First-principles data

Task: estimate the r2SCAN ΔSCF on r2SCAN+rVV10 geometries result for a surface Rh atom (bonded to 9 Rh, and to C of the adsorbate; 0.1 Å above the adsorbate-free surface's top heavy atom; one of 6 alike) beside reacted W(CO)6 (split into C4O4W (on Rh) and 2 × CO (on Rh)) on adsorbate-free Rh(111) (at a coverage of 1.01/nm²) (remark: its lab check passed, but had no case like this; other products may be lower).
Answer: BE(Rh 3d5/2) relative to the Fermi edge with single-line experimental calibration 306.86 eV, ΔBE(Rh 3d5/2) vs. the substrate peak -0.36 eV, initial-state contribution to the Rh 3d5/2 core-level shift relative to the substrate peak -0.49 eV and Rh 3d5/2 final-state shift vs. the substrate line 0.13 eV